First-principles data

crystal & symmetry & case & functional & remark & result \\
\hline
As-for-N substitution in a suspended h-BN monolayer & - & - & rev-vdW-DF2 & the electrons may not be bound; the conduction band edge is a weakly bound state; such values missed their lab check & (1-/0) charge transition level below the CBM -0.41 eV \\
Ru(0001)-(2×2)-O (0.25 ML, hcp sites) & - & reaction Hf(NEtMe)4 → Hf(NEtMe)3* + NEtMe* (Hf(NEtMe)4 = tetrakis(ethylmethylamido)hafnium), in-plane cell area 1.01 nm² & RPBE//r²SCAN+rVV10 & not checked against measurements & ΔE_r for forming the adsorbed products from the non-interacting reactants, with the surface annealed 1.42 eV \\
ferroelectric Pca2_1 Hf0.5Zr0.5O2(111) film sandwiched between Ru(0001) electrodes under short-circuit conditions & - & 6 cation planes thick, ordered alloy, hcp Ru strained to fit the film, abrupt single-domain model, polarization counted from cubic fluorite, with Al in place of all the outermost cations and 1/2 O removed for each outermost cation at its top interface, polarized toward the top interface & r²SCAN+rVV10 & the same calculation in HSE06 missed its lab check & electron barrier height for polarization directed away from the interface 1.80 eV; electron barrier Φ_e at the interface with positive bound polarization charge 1.81 eV; E_F − E_V at the interface that the polarisation points away from 2.82 eV; hole barrier Φ_h at the interface with positive bound polarization charge 2.81 eV \\
corundum (aluminium oxide) & - & aluminum-site gold (Au_Al), minimum-energy configuration at every charge state & r2SCAN meta-GGA & not checked against measurements & relaxation volume in charge state 0 11.3 Å^3 \\
CHNH2* on the Si-terminated hexagonal MoSi2(10-11) surface & - & - & rev-vdW-DF2 & - & smallest bond length between C of the adsorbate and Si of the surface 1.89 Å; smallest bond length between C of the adsorbate and Mo of the surface 2.27 Å; smallest bond length between N of the adsorbate and Si of the surface 1.92 Å; C-H bond length of the adsorbed species 1.10 Å; C-N bond length of the adsorbed species 1.51 Å; N-H bond length of the adsorbed species 1.03 Å \\
copper & No. 225 & freestanding (100) thin film (t = 1.43 nm), 8-monolayer film, J ∥ [001], 300 K & PBEsol on rescaled r²SCAN geometries & not checked against measurements & ballistic conductance per unit width 19.2 G₀/nm; ballistic conductance per unit area 1.04 ×10¹⁵ S/m²; (G_bal/A)/(G_bal/A)_bulk 0.934; conductivity normalised by its bulk value at the same constant τ 0.889 \\
hydrogen interstitial close to the amorphous Al2O3/amorphous InGaZn4O7 interface & - & site in a-Al2O3 at 1.1 Å from interface no. 1, bound to 1 O in the +1 state and to 1 Ga plus 1 Zn in the -1 state & HISS & one site in one model; one charge is only metastable; its depth differs with its charge; the same calculation in HSE06 missed its lab check & Fermi level above the amorphous InGaZn4O7 VBM at which charge states +1 and -1 have equal formation energy 4.20 eV \\
isolated neutral Li–Pt atom pair & - & lowest state found, impact parameter b = 0, vs. E_cm & scalar-relativistic MP2 & not checked against measurements & turning-point distance for a collision energy of 300 eV 0.538 Å; turning-point distance for a collision energy of 1000 eV 0.355 Å; turning-point distance for a collision energy of 3000 eV 0.2224 Å \\
non-crystalline In–Ga–Zn oxide with [In]:[Ga]:[Zn] = 2:3:1 & - & O atom (bonded to 2 In, 1 Ga and 1 Zn; 3.45 Å from the defect) at interstitial H (charge +1; as a hydroxyl; nearest metals Ga at 2.4 Å, Zn at 2.8 Å, In at 2.8 Å, In at 3.4 Å and In at 3.5 Å) & r2SCAN meta-GGA & not checked against measurements; a learned potential made the glass; without the cell's charged background, about 0.2 eV higher per unit of positive charge; with the core hole its sign may differ & initial-state oxygen 1s core-electron binding energy minus its mean value in the film without defects 0.99 eV; O 1s binding energy shift without final-state effects, relative to the same atom in the absence of the defect 0.13 eV \\
amorphous TiO2 surface with an OH density of 4.1 nm⁻² & - & reaction O-H* + Ru(tmm)(CO)3 → O-Ru(CO)3(tmm·H)* (Ru(tmm)(CO)3 = tricarbonyl(trimethylenemethane)ruthenium) at a full inhibitor layer of bis(dimethylamino)dimethylsilane (bound by SiMe2(NMe2)2 + H* → SiC4H12N* + C2H7N; 2.0 per nm²), 1.46 nm² surface unit cell, gas-phase pressure of 10 Pa & transition-state theory on rev-vdW-DF2//r²SCAN+rVV10 & not checked against measurements; an unconfirmed saddle; one patch of a glass that a learned potential made; with estimated vibrations & activation energy for reaction out of the adsorbed state from the Arrhenius equation at 250 °C 1.41 eV; log k (base 10, k in s⁻¹) for the surface reaction from the adsorbed state at 250 °C -1.1; log k_b (base 10, backward reaction, s⁻¹) at 250 °C 3.9; log₁₀ of the forward reaction rate per surface site (s⁻¹) at 250 °C, back reaction ignored -10.8 \\
non-crystalline In–Ga–Zn oxide with [In]:[Ga]:[Zn] = 1:4:1 & - & Ga atom (neighbours O at 1.81, 1.85, 1.86 and 1.92 Å; nearest metal Ga at 2.90 Å; 4.75 Å from the defect) at an O vacancy (charge +1; the missing O was bonded to 1 In, 2 Ga and 1 Zn; nearest metals In at 2.1 Å, Ga at 2.4 Å, Zn at 2.6 Å, Ga at 2.8 Å and Zn at 3.2 Å) & r2SCAN meta-GGA & not checked against measurements; a learned potential made the glass; this method's Ga and In couplings were 30 to 70% too small in two measured radicals; the isotropic part lacks core polarization; this form is never the stable one in HSE06 & a_iso for ⁶⁹Ga 98.0 MHz; ⁶⁹Ga principal hyperfine coupling (smallest in magnitude) 96.0 MHz; principal ⁶⁹Ga HFCC (middle in magnitude) 96.0 MHz; gallium-69 principal hyperfine parameter A of largest magnitude 104 MHz \\
Mo(110) with adsorbed cyclo-CH(CH2CH3)CH2CH2CH2CH2CH2 & - & - & rev-vdW-DF2 & this method missed its lab check on binding energies & harmonic-oscillator adsorption free energy at 10 Pa, 200 °C 0.36 eV; harmonic-oscillator adsorption free energy at 10 Pa, 300 °C 0.61 eV; harmonic-oscillator adsorption free energy at 10 Pa, 400 °C 0.86 eV \\
RuTi & No. 221 & V_Ru–H complex, H adjacent to 1 Ru and 4 Ti, including the cost of creating the Ru vacancy, relative to gas-phase H2 and pure ruthenium & RPBE on rescaled r²SCAN geometries & not checked against measurements & heat of solution without zero-point correction 2.25 eV; energy of solution corrected for zero-point vibrations using r2SCAN frequencies 2.32 eV \\
a-SiCN:H (21 at.% H, Si46N32C26H28) & - & one Ne atom & transition-state theory on rev-vdW-DF2 on r²SCAN+rVV10 geometries & not checked against measurements; the glass is a bond-switching model; uncertain by an order of magnitude or more; a real film may be far more permeable; in some cells the top is approximate, as no saddle converged & log10 permeability in mol/(m s Pa) at 25 °C (dilute-gas limit, median of 5 cells) -34.8; log10 permeability in mol/(m s Pa) at 200 °C (dilute-gas limit, median of 5 cells) -27.1; log10 permeability in mol/(m s Pa) at 400 °C (dilute-gas limit, median of 5 cells) -23.2 \\
antiparallel bilayer of MoSi2N4 in AbBcBbA CbBaBbC stacking & - & sites labeled bottom to top, uppercase for anions and lowercase for cations & r²SCAN+rVV10 & - & d_int (distance between the layers' facing atomic planes) 3.110 Å; frequency of the shearing vibration between rigid layers 10.0 cm-1; layer-breathing mode (LBM) frequency for rigid layers 31.8 cm-1 \\
gas-phase dissociation Ga(EtCp)Me⁺ → GaMe + EtCp⁺ & - & - & ωB97M-V//ωB97X-D3(BJ) & not checked against measurements; a ground state's spin is unsure & energy change on dissociation at 0 K 3.88 eV \\
reaction Rh(C2H4)(Cp)* → Rh(Cp)* + C2H4* on Rh(111) & - & - & r²SCAN+rVV10//rev-vdW-DF2 & this method puts whole depositions too far uphill; the slab's lower magnetic state isn't used & ΔE of reaction with adsorbates at infinite separation -0.01 eV \\
bcc W Σ3(111)[1-10] symmetric tilt grain boundary with interstitial C & - & uniaxial tensile strain along the GB normal at 0 K with fixed transverse dimensions, one carbon atom per 0.17 nm² of GB, bicrystal of 30 sites, 4.5 Å wide at its narrowest, 14 Å between GBs, strain measured from the undoped bicrystal's length & r2SCAN meta-GGA & not fully relaxed & largest interstitial hole radius at 27% strain, measured to the nearest atom centre 2.7 Å; largest lateral slip between neighbouring atoms (at 27% strain) 2.1 Å \\
polar orthorhombic (Pca21) Hf0.5Zr0.5O2 with In on 6.25% of the cation sites and Ta on 6.25% of the cation sites & - & stress-free, one quasi-random Hf14Zr14In2Ta2O64 cell, single domain, axis 1 the long one and 3 along the polarization as counted from fluorite & HSE06 hybrid DFT & not checked against measurements & elastic constant C44 92 GPa; elastic constant C55 82 GPa; elastic constant C66 123 GPa \\
alpha-quartz SiO2 & P3221 & Mg on Si's site next to interstitial H, net spin 0 μB at charge +1 and 1 μB at charge 0, in a metastable form at charge 0 & r2SCAN meta-GGA & it has rearranged away from the named sites; one vibration describes it poorly; such values missed their lab check & ħω_eff, charge state q = +1, along the +1/0 configuration coordinate 41 meV; electron–phonon coupling strength (Huang–Rhys factor) in charge state 0, from the geometry of charge state +1 290; ħω_eff, charge state q = 0, along the +1/0 configuration coordinate 15 meV; emission FWHM at 0 K for electron capture in charge state +1 1.00 eV \\
a (001) superlattice of perovskite SrTiO3 and CaZrO3 & - & 1 and 1 cation planes in turn, stress-free, space group Pc, pseudocubic axes a ≤ b & PBEsol on r²SCAN+rVV10 geometries & not checked against measurements & ⟨Z*_aa⟩ of Ti 5.91 e; mean Ti BEC along b 5.91 e; mean Born effective charge Z*_cc of Ti 5.90 e; ⟨Z*_aa⟩ of Zr 5.92 e; mean Zr BEC along b 5.92 e; mean Born effective charge Z*_cc of Zr 6.31 e \\
β-Si3N4(0001) with mixed NH2 (6.0 per nm²) and NH (6.0 per nm²) termination & - & reaction N-H* + SiMe2(NMe2)2 → N-SiMe2(NMe2)* + HNMe2 (first ligand exchange), in-plane supercell area 1.50 nm² & rev-vdW-DF2//r²SCAN+rVV10 & r2SCAN+rVV10 missed its lab check on barriers & surface reaction barrier from the adsorbed reactant, E_act 1.69 eV; E_TS relative to separated reactants 1.15 eV; activation energy of the reverse reaction starting from the adsorbed products 1.76 eV; overall energy barrier including desorption (largest rise from any state to a later one) 1.69 eV \\
the reaction CNH* → NH* + C* on Si-terminated NbSi2(10-12) & - & - & RPBE//rev-vdW-DF2 & - & activation energy (E_a) relative to the adsorbed reactant state 1.37 eV \\
rutile-structured TiO2 with Ti-site Ce substitution (2 in 8 f.u.) & - & single SQS, zero stress, space group P1, ideal rutile axes with a ≤ b & r²SCAN+rVV10 & not checked against measurements; the rutile cell is partly reconstructed & lattice constant a 4.648 Å; b lattice parameter 4.760 Å; length of lattice vector c 3.112 Å; volume per f.u. 34.42 Å^3; maximum deviation of the cell angles from 90° 1.2 degrees \\